Computed values

With r2SCAN+rVV10, we obtain for (OF2)(SF6) (P2_1) a ρ of 2.55 g/cm3, a decomposition energy ΔEd (compound minus competing phases) of 33 meV atom⁻¹ and a cohesive energy Ec of 2.67 eV atom⁻¹. Calculations on LaTaO4 (C2/c) with r2SCAN yield a bulk modulus B0 of 137 GPa. Calculations on the (100) surface plane of K2HfO3 (Pmc2_1) with r2SCAN yield a specific surface energy of 0.3 J m⁻². With r2SCAN+rVV10, we obtain for Rb2Tl2HgMn5Te8 (P2_12_12) a rigidity modulus of 10 GPa and a Young's modulus of elasticity of 27 GPa.